Simulation summary

orthorhombic Ba2SrCa2(BO3)3Cl (space group No. 20) / r²SCAN / ρ_calc 4.04 g/cm^3 / decomposition energy ΔE_d (compound minus competing phases) 26 meV/atom / atomisation energy per atom 6.15 eV atom⁻¹
cubic K3BiTe3 (space group No. 198) / HSE / calculated VBM–CBM gap 2.15 eV